ZnThN$_2$ (P6$_3$/mmc) by HSE06 => E$_f$ -1.0 eV atom⁻¹